Calculated properties

AgScSe2 (P-3m1, #164) by r2SCAN => r2SCAN gap without the coupling 0.98 eV
CaHgO2 (R-3m, #166) by r2SCAN => r2SCAN gap without the coupling 2.82 eV
RbKZrBr6 (P-31c) by r2SCAN => r2SCAN gap without the coupling 3.31 eV
PbCd2O4 (Pbam) by r2SCAN => r2SCAN gap without the coupling 0.29 eV; vs expt.: PbCd2O4 (amorphous): optical gap 1.8 eV